Calculated properties

Calculations on RbCu2Si in Cmmm with r2SCAN+rVV10 yield an atomic volume of 23.1 Å^3/atom.

Calculations on CdGeS3 in Cc, no. 9 with r2SCAN meta-GGA yield an atomic volume of 23.2 Å^3/atom.